Task: estimate the r2SCAN+rVV10 result for YMgInCl6 (space group P-31c).
Answer: CBM effective mass 2.80 mₑ

Task: estimate the r²SCAN result for LiNPaSe (space group No. 166).
Answer: CBM effective mass 4.40 mₑ